| Compound | Functional | Remark | Thermochemical threshold at 0 K [eV] |
|---|---|---|---|
| dissociative attachment process e + TaH2 → H⁻ + TaH in the gas phase | B2GP-PLYP-D3(BJ)//ωB97X-D3(BJ) | not checked against measurements; a ground state's spin is unsure | 2.19 |
| gas-phase dissociative electron attachment e⁻ + AlH2Et → AlHEt⁻ + H | r2SCAN-D4//ωB97X-D3(BJ) | not checked against measurements | 2.57 |